{"formula": "RbMnO2", "sg": "P-1", "xc": "DFT-HSE06", "electronic part of the relative permittivity (εel)": 3.28, "refractive index n": 1.81, "optical birefringence": 0.375, "electronic zero-frequency reflectivity R(0)": 0.083, "clamped-ion polarisability [Å³ per formula unit]": 7.09}
{"formula": "Ba2MgB6O12", "sg": "R-3", "xc": "DFT-HSE06", "electronic part of the relative permittivity (εel)": 2.76, "refractive index n": 1.66, "optical birefringence": 0.113, "electronic zero-frequency reflectivity R(0)": 0.062, "clamped-ion polarisability [Å³ per formula unit]": 21.2}
{"formula": "InGa2F9", "sg": "P321", "xc": "DFT-r2SCAN", "electronic part of the relative permittivity (εel)": 2.23, "vibrational part of the static dielectric constant": 3.64, "refractive index n": 1.49, "optical birefringence": 0.024, "electronic zero-frequency reflectivity R(0)": 0.039, "clamped-ion polarisability [Å³ per formula unit]": 10.5}
{"formula": "Rb3FeF6", "sg": "Fm-3m", "xc": "DFT-HSE06", "electronic part of the relative permittivity (εel)": 2.07, "refractive index n": 1.44, "optical birefringence": 0.000, "electronic zero-frequency reflectivity R(0)": 0.032, "clamped-ion polarisability [Å³ per formula unit]": 11.8}
{"formula": "KCoPO4·H2O", "sg": "Pc", "xc": "DFT-HSE06", "electronic part of the relative permittivity (εel)": 2.61, "refractive index n": 1.61, "optical birefringence": 0.055, "electronic zero-frequency reflectivity R(0)": 0.055, "clamped-ion polarisability [Å³ per formula unit]": 9.19}
{"formula": "SrO", "sg": "P63/mmc", "xc": "DFT-r2SCAN", "electronic part of the relative permittivity (εel)": 3.56, "vibrational part of the static dielectric constant": 11.8, "refractive index n": 1.89, "optical birefringence": 0.013, "electronic zero-frequency reflectivity R(0)": 0.094, "clamped-ion polarisability [Å³ per formula unit]": 3.76, "expt.": "SrO (NaCl type, Fm-3m): electronic permittivity = 3.31; SrO (rock-salt, Fm-3m): refractive index = 1.87 (at 589 nm)"}
{"formula": "Ag2MoO2F4", "sg": "C2/m", "xc": "DFT-HSE06", "electronic part of the relative permittivity (εel)": 3.75, "refractive index n": 1.94, "optical birefringence": 0.502, "electronic zero-frequency reflectivity R(0)": 0.102, "clamped-ion polarisability [Å³ per formula unit]": 13.5}
{"formula": "barium disulfide (BaS2)", "sg": "C2/c", "xc": "r2SCAN and r2SCAN+rVV10", "electronic part of the relative permittivity (εel)": 4.71, "vibrational part of the static dielectric constant": 4.45, "refractive index n": 2.17, "optical birefringence": 0.357, "electronic zero-frequency reflectivity R(0)": 0.136, "clamped-ion polarisability [Å³ per formula unit]": 11.6}
{"formula": "BaZn(SeO4)2", "sg": "R-3", "xc": "DFT-r2SCAN", "electronic part of the relative permittivity (εel)": 3.15, "vibrational part of the static dielectric constant": 6.20, "refractive index n": 1.78, "optical birefringence": 0.050, "electronic zero-frequency reflectivity R(0)": 0.078, "clamped-ion polarisability [Å³ per formula unit]": 16.5}
{"formula": "Pr3Si2O7Cl3", "sg": "P21", "xc": "DFT-HSE06", "electronic part of the relative permittivity (εel)": 3.44, "refractive index n": 1.86, "optical birefringence": 0.035, "electronic zero-frequency reflectivity R(0)": 0.090, "clamped-ion polarisability [Å³ per formula unit]": 25.8}
{"formula": "lithium indium molybdate (LiInMo2O8)", "sg": "C2/c", "xc": "DFT-r2SCAN", "electronic part of the relative permittivity (εel)": 4.61, "vibrational part of the static dielectric constant": 11.4, "refractive index n": 2.15, "optical birefringence": 0.122, "electronic zero-frequency reflectivity R(0)": 0.133, "clamped-ion polarisability [Å³ per formula unit]": 17.9}
{"formula": "AgBiF4", "sg": "P4/mmm", "xc": "DFT-r2SCAN", "electronic part of the relative permittivity (εel)": 3.14, "vibrational part of the static dielectric constant": 49.8, "refractive index n": 1.77, "optical birefringence": 0.055, "electronic zero-frequency reflectivity R(0)": 0.078, "clamped-ion polarisability [Å³ per formula unit]": 9.06}
{"formula": "C5H8ClN3", "sg": "C2/m", "xc": "r2SCAN and r2SCAN+rVV10", "electronic part of the relative permittivity (εel)": 2.95, "vibrational part of the static dielectric constant": 2.02, "refractive index n": 1.72, "optical birefringence": 0.323, "electronic zero-frequency reflectivity R(0)": 0.070, "clamped-ion polarisability [Å³ per formula unit]": 15.0}
{"formula": "InCrO4F", "sg": "C2/m", "xc": "DFT-r2SCAN", "remark": "has imaginary modes", "electronic part of the relative permittivity (εel)": 3.18, "refractive index n": 1.78, "optical birefringence": 0.117, "electronic zero-frequency reflectivity R(0)": 0.079, "clamped-ion polarisability [Å³ per formula unit]": 11.0, "frequency of the highest polar LO mode [cm-1]": 1044}
{"formula": "Li2Cr2O7·2H2O", "sg": "C2/c", "xc": "DFT-HSE06", "electronic part of the relative permittivity (εel)": 2.82, "refractive index n": 1.68, "optical birefringence": 0.054, "electronic zero-frequency reflectivity R(0)": 0.064, "clamped-ion polarisability [Å³ per formula unit]": 16.3}
{"formula": "Rb2WO4", "sg": "C2/m", "xc": "DFT-HSE06", "electronic part of the relative permittivity (εel)": 2.49, "refractive index n": 1.58, "optical birefringence": 0.012, "electronic zero-frequency reflectivity R(0)": 0.050, "clamped-ion polarisability [Å³ per formula unit]": 11.3}